Calculated properties

| Formula | Symmetry | Case | Method | Remark | Formation energy [eV] |
|---|---|---|---|---|---|
| InGa2Al3N6 | Cm, No. 8 | neutral vacancy on the aluminum sublattice (site 2 of 3), 24-atom simulation cell, with respect to the elemental phases | PET-OMat-S (machine-learned potential) | - | 8.91 |
| MoSSe | P3m1, No. 156 | neutral vacancy on the sulfur sublattice (site 4 of 4), 36-atom simulation cell, with respect to the elemental phases | MACE-MPA-0+D3(BJ) (machine-learned potential) | - | 3.17 |
| millerite (NiS) | R3m | neutral Ni-on-S antisite, 30-atom cell, Ni-rich | GGA-PBE | doubtful: it includes the strain energy of another functional's geometry | 1.20 |
| ordered GaSb0.5As0.5 | Pmm2, No. 25 | neutral vacancy on the antimony sublattice (site 2 of 2), 24-atom simulation cell, with respect to the elemental phases | PET-OMat-S (machine-learned potential) | - | 2.29 |
| beta-ruthenium tetraphosphide | P-1, No. 2 | neutral vacancy on the ruthenium sublattice (site 1 of 2), P-rich environment, 30 atoms per supercell | MACE-MPA-0 (machine-learned potential) | - | 1.25 |
| Y3SiF5 | P-62m | neutral F vacancy (2-fold site), 27-atom cell, from the pure elements | GGA-PBE | doubtful: it includes the strain energy of another functional's geometry | 5.60 |
| Mg2SnGeO6 | R3, No. 146 | neutral vacancy on the tin sublattice, 40-atom simulation cell, with respect to the elemental phases | GGA-PBEsol | - | 10.72 |
| Co3Zn2O8 | P63mc | neutral Co vacancy, 26-atom cell, from the pure elements | r2SCAN meta-GGA | - | 7.15 |
| ordered TiSi0.5Ge0.5 | Pmmm, No. 47 | neutral vacancy on the titanium sublattice (site 2 of 2), biaxially strained by -1.2% in the (100) plane (ordered-cell indices), supercell of 32 atoms, chemical potentials of the pure elements | PET-OMat-S (machine-learned potential) | - | 1.67 |
| ZrSnS3Se | P3m1, No. 156 | neutral sulfur interstitial, 24-atom simulation cell, with respect to the elemental phases | PET-MAD-S 1.6 (machine-learned potential) | doubtful: it includes the strain energy of another functional's geometry | 1.24 |
| SnZnSeTe | R3m, No. 160 | neutral antisite tellurium on the tin sublattice, 28-atom simulation cell, with respect to the elemental phases | PET-MAD-S 1.6 (machine-learned potential) | doubtful: it includes the strain energy of another functional's geometry | 1.34 |
| ScInAl2O6 | R3, No. 146 | neutral interstitial fluorine, 40-atom simulation cell, with respect to the elemental phases | GGA-PBE | doubtful: it includes the strain energy of another functional's geometry | 1.94 |
| LiBr | I4/mmm | neutral H interstitial, under +2% of biaxial strain in the (001) plane, 32-atom cell, Br-rich | MACE-MPA-0 (machine-learned potential) | - | 2.31 |
| K4HgP2 | R-3m, No. 166 | neutral vacancy on the mercury sublattice, 28-atom simulation cell, with respect to the elemental phases | PET-OMat-S (machine-learned potential) | - | 2.57 |
| YSc2InN4 | P2/m, No. 10 | neutral vacancy on the indium sublattice, 32-atom simulation cell, with respect to the elemental phases | r2SCAN meta-GGA | doubtful: it includes the strain energy of another functional's geometry | 5.20 |
| FeCoNi | P3m1 | neutral Fe vacancy, under +1.5% of biaxial strain in the (0001) plane, 27-atom cell, from the pure elements | PET-OMat-S (machine-learned potential) | - | 1.58 |
| Hf2Zr3CN4 | Cm, No. 8 | neutral vacancy on the zirconium sublattice (site 1 of 3), 30-atom simulation cell, with respect to the elemental phases | DFT-LDA | doubtful: it includes the strain energy of another functional's geometry | 6.22 |
| Al3PAs2 | P3m1, No. 156 | neutral antisite phosphorus on the arsenic sublattice (site 1 of 2), 54-atom simulation cell, with respect to the elemental phases | revPBE+D3 | doubtful: it includes the strain energy of another functional's geometry | -0.30 |
| Hf2ZrTiO8 | I-42m | neutral Hf vacancy, 24-atom cell, from the pure elements | GGA-PBEsol | - | 15.39 |
| ε-dititanium nitride | - | neutral vacancy on the titanium sublattice, N-rich environment, 24 atoms per supercell | DFT-LDA | doubtful: it includes the strain energy of another functional's geometry | 1.81 |
| CuZnO2 | P3m1, No. 156 | neutral vacancy on the oxygen sublattice (site 1 of 6), 48-atom simulation cell, with respect to the elemental phases | DFT-LDA | doubtful: it includes the strain energy of another functional's geometry | 1.97 |
| ScGa4Al3N8 | Pm, No. 6 | neutral vacancy on the nitrogen sublattice (site 1 of 8), 32-atom simulation cell, with respect to the elemental phases | GGA-PBEsol | - | 3.12 |
| ordered Sn0.2Si0.8 | Cm, No. 8 | neutral vacancy on the silicon sublattice (site 5 of 8), Si-rich environment, 30 atoms per supercell | GGA-PBE | doubtful: it includes the strain energy of another functional's geometry | 2.85 |
| MgCdZn2S4 | P3m1, No. 156 | neutral vacancy on the sulfur sublattice (next to 1 Cd and 3 Zn), 32-atom simulation cell, with respect to the elemental phases | DFT-LDA | doubtful: it includes the strain energy of another functional's geometry | 3.83 |
| HfTiSi2O8 | I-4m2, No. 119 | neutral vacancy on the silicon sublattice (site 1 of 2), 36-atom simulation cell, with respect to the elemental phases | GGA-PBEsol | doubtful | 14.26 |
| PtCuAsS2 | Cmc2_1, No. 36 | neutral vacancy on the sulfur sublattice (next to 1 As, 2 Cu and 1 Pt), 30-atom simulation cell, with respect to the elemental phases | r2SCAN meta-GGA | - | 2.08 |
| MoSi2-type FeAl2 | I4/mmm, No. 139 | neutral interstitial carbon, 27-atom simulation cell, with respect to the elemental phases | GGA-PBE | doubtful: it includes the strain energy of another functional's geometry | 2.80 |
| HfNbC2 | R-3m, No. 166 | neutral vacancy on the carbon sublattice, 28-atom simulation cell, with respect to the elemental phases | r2SCAN meta-GGA | - | 0.97 |
| cubic Laves phase SrAl2 | - | neutral vacancy on the strontium sublattice, Sr-rich environment, 48 atoms per supercell | GGA-PBEsol | doubtful | 1.98 |
| NbWMo2S8 | Pmm2, No. 25 | neutral vacancy on the sulfur sublattice (site 4 of 4), 24-atom simulation cell, with respect to the elemental phases | GGA-PBEsol | doubtful: it includes the strain energy of another functional's geometry | 3.18 |
| TiSnS3Se | P3m1, No. 156 | neutral vacancy on the sulfur sublattice (site 2 of 3), 24-atom simulation cell, with respect to the elemental phases | PET-OMAD-S+D3(BJ) (machine-learned potential) | - | 2.03 |
| aluminum nitride | - | neutral vacancy on the nitrogen sublattice in a sheet, N-rich environment, 32 atoms per supercell | PBE+D3(BJ) | doubtful: it includes the strain energy of another functional's geometry | 5.24 |